Calculated properties

Formula	Space group	Case	Theory	Result
MgZnSc4O8	F-43m	-	rigid-ion Morse (force field)	Voigt–Reuss–Hill shear modulus 72.80 GPa; VRH Young's modulus 190.1 GPa; elastic stiffness c11 241.8 GPa; elastic stiffness c12 123.5 GPa; elastic stiffness c44 83.64 GPa; highest Gamma-point phonon wavenumber of the calculated cell 740.3 cm⁻¹
AuCuSb	Pmm2	(010) surface, 10.5 Å film	PBEsol	specific surface energy 0.77 J m-2